When a (010)-oriented surface of ordered PbS₀.₆Se₀.₄ (space group Immm) (6.1 Å thick film) is calculated with DFT-PBE, the ionization energy is 4.44 eV.
When the (110) surface of TiMoN (space group I41md) (5.9 Å film) is calculated with DFT-PBEsol, the work function is 3.60 eV.